Computed values

MgSnN2 (Pna21), (100) surface plane, 8.9 Å thick / HISS (remark: doubtful: it includes the strain energy of another functional's geometry) / surface energy 1.88 J/m2
RbAgInCl6 (C2), (100) surface plane, 6.9 Å thick / PET-OMat-S (machine-learned potential) / surface energy 0.08 J/m2
Zr3FeAl3Si2 (P-62m), (10-10) surface plane, 17.1 Å thick / PET-OMat-S (machine-learned potential) / surface energy 1.53 J/m2
Nb2NiAl3 (P63/mmc), (10-10) surface plane, 8.9 Å thick / DFT (PBEsol) / surface energy 2.30 J/m2
fcc Ag, (311) surface plane, 8.6 Å thick / DFT (PBEsol) / surface energy 1.20 J/m2 [experiment: Ag (Fm-3m): mean surface energy 1.1 J/m²]
TiRu2Si (Fm-3m), (110) surface plane, 18.9 Å thick / mBEEF (remark: doubtful: it includes the strain energy of another functional's geometry) / surface energy 2.69 J/m2
Mo3Zn2N (P4132), (001) surface, 8.4 Å film / DFT (PBEsol) / surface energy 2.68 J/m2
TiW2Mn (F-43m), (110) surface plane, 10.8 Å thick / BLYP (remark: doubtful: it includes the strain energy of another functional's geometry) / surface energy 2.26 J/m2
ScZnIn2 (Cmcm), (001) surface, 7.4 Å film / DFT (PBEsol) / surface energy 0.89 J/m2
ZrNi2Al5 (I4/mmm), (100) surface plane, 6.0 Å thick / r2SCAN meta-GGA / surface energy 1.89 J/m2
TiCoNiGa (F-43m), (110) surface, 8.2 Å film / DFT (PBEsol) / surface energy 1.99 J/m2
HgSnSe (P3m1), (11-20) surface plane, 4.1 Å thick / DFT (PBEsol) / surface energy 0.31 J/m2
TaFePt2 (I4/mmm), (100) surface plane, 5.7 Å thick / HISS (remark: doubtful: it includes the strain energy of another functional's geometry) / surface energy 2.64 J/m2
Nb2WCN2 (P-6m2), (11-20) surface plane, 8.8 Å thick / PET-MAD-S 1.6 (machine-learned potential) / surface energy 2.90 J/m2
Gd2CCl (R-3m), (11-20) surface plane, 5.5 Å thick / DFT (PBEsol) / surface energy 1.32 J/m2
HfTi2Ge2 (P4/mbm), (100) surface plane, 10.4 Å thick / HSE06 hybrid DFT (remark: doubtful: it includes the strain energy of another functional's geometry) / surface energy 2.32 J/m2
SrPdSb (I41md), (100) surface plane, 4.5 Å thick / r2SCAN meta-GGA / surface energy 0.84 J/m2
Pd2Ni (I4/mmm), (100) surface, 6.8 Å film / optB88-vdW (remark: doubtful: it includes the strain energy of another functional's geometry) / surface energy 2.05 J/m2
In2AlN3 (P-3m1), (10-10) surface plane, 10.9 Å thick / r2SCAN meta-GGA / surface energy 2.21 J/m2
LiPoO2Br (P21/m), (001) surface, 14.4 Å film / DFT (PBEsol) / surface energy 0.79 J/m2
Au5Zn2 (C2/c), (001) surface plane, 11.0 Å thick / DFT (PBEsol) / surface energy 1.07 J/m2
L12 CoPt3, (111) surface plane, 4.4 Å thick / PET-OMat-S (machine-learned potential) / surface energy 1.57 J/m2
YIrSi (Pnma), (010) surface plane, 6.3 Å thick / r2SCAN+SOC (remark: doubtful: it includes the strain energy of another functional's geometry) / surface energy 1.89 J/m2
TiW2 (I4/mmm), (100) surface plane, 11.0 Å thick / EAM (force field) / surface energy 2.41 J/m2